Computed values

rhombohedral ordered CdTe0.8S0.2 (space group R3m) | derived from AMSET without the carriers' screening of phonons (r²SCAN's bands fitted to HSE06's, with spin-orbit coupling), and from the phonons' Boltzmann equation (r²SCAN+rVV10) | ZT_max (n-type, T = 600 K, κph scaled from 300 K) 0.15
monoclinic silicon telluride (space group Cm), temperature: 300 | derived from AMSET without the carriers' screening of phonons (r²SCAN's bands fitted to HSE06's, with spin-orbit coupling), and from the phonons' Boltzmann equation (r²SCAN+rVV10) | ZT_max (n-type, T = 600 K, κph scaled from 300 K) 0.98
TaCu3Po4 (space group P-43m), temperature: 300 | derived from AMSET without the carriers' screening of phonons (r²SCAN's bands fitted to HSE06's, with spin-orbit coupling), and from the phonons' Boltzmann equation (r²SCAN) | ZT_max (n-type, T = 600 K, κph scaled from 300 K) 1.32
monoclinic ordered CdSb0.75As0.25 (space group P21), temperature: 300 | derived from AMSET without the carriers' screening of phonons (r²SCAN's bands fitted to HSE06's, with spin-orbit coupling), and from the phonons' Boltzmann equation (r²SCAN+rVV10) | ZT_max (n-type, T = 600 K, κph scaled from 300 K) 1.76
monoclinic PbSnS2 (space group P21/m), temperature: 300 | derived from AMSET without the carriers' screening of phonons (r²SCAN's bands fitted to HSE06's, with spin-orbit coupling), and from the phonons' Boltzmann equation (r²SCAN+rVV10) | ZT_max (n-type, T = 600 K, κph scaled from 300 K) 0.64
SnSi (space group F-43m), temperature: 300 | derived from AMSET without the carriers' screening of phonons (r²SCAN's bands fitted to HSE06's, with spin-orbit coupling), and from the phonons' Boltzmann equation (r²SCAN) | ZT_max (n-type, T = 600 K, κph scaled from 300 K) 0.24
monoclinic AgAuSiSe3 (space group P21/c) | derived from AMSET without the carriers' screening of phonons (r²SCAN's bands fitted to HSE06's, with spin-orbit coupling), and from the phonons' Boltzmann equation (r²SCAN+rVV10) | ZT_max (n-type, T = 600 K, κph scaled from 300 K) 1.34
tetragonal ordered TlIn0.5Ga0.5Te2 (space group I-42m), temperature: 300 | derived from AMSET without the carriers' screening of phonons (r²SCAN's bands fitted to HSE06's, with spin-orbit coupling), and from the phonons' Boltzmann equation (r²SCAN+rVV10) | ZT_max (n-type, T = 600 K, κph scaled from 300 K) 1.90
monoclinic Ag3Cu8AuO6 (space group C2/m), temperature: 300 | derived from AMSET without the carriers' screening of phonons (r²SCAN's bands fitted to HSE06's, with spin-orbit coupling), and from the phonons' Boltzmann equation (r²SCAN+U) | ZT_max (n-type, T = 600 K, κph scaled from 300 K) 0.58
Sn3TeSe2 (space group Pnma), temperature: 300 | derived from AMSET without the carriers' screening of phonons (r²SCAN's bands fitted to HSE06's, with spin-orbit coupling), and from the phonons' Boltzmann equation (r²SCAN+rVV10) | ZT_max (n-type, T = 600 K, κph scaled from 300 K) 1.53
monoclinic BiSbSe3S (space group Cm), temperature: 600, bands: hse06, carriers: electrons, doping: 19 | derived from AMSET without the carriers' screening of phonons (r²SCAN's bands fitted to HSE06's, with spin-orbit coupling), and from the phonons' Boltzmann equation (r²SCAN+rVV10) | ZT_max (n-type, T = 600 K, κph scaled from 300 K) 0.8
chalcopyrite silver indium telluride, temperature: 300 | derived from AMSET without the carriers' screening of phonons (r²SCAN's bands fitted to HSE06's, with spin-orbit coupling), and from the phonons' Boltzmann equation (r²SCAN+rVV10) | ZT_max (n-type, T = 600 K, κph scaled from 300 K) 0.46